Computed values

1. amorphous InGaZnO4, O atom (bonded to 1 In and 2 Ga; 3.59 Å from the defect) at interstitial H (charge -1; as a hydroxyl; nearest metals Ga at 2.4 Å, Zn at 2.6 Å, In at 2.8 Å, Ga at 3.1 Å and Zn at 3.3 Å): DFT-r2SCAN (remark: such values missed their lab check; a learned potential made the glass; metals trap two of the electrons, and in HSE06 such forms are almost never as stable as charge +1; includes a lasting rearrangement of the glass) electric quadrupole coupling constant C_Q of the O-17 nucleus 4.65 MHz, EFG asymmetry parameter η 0.78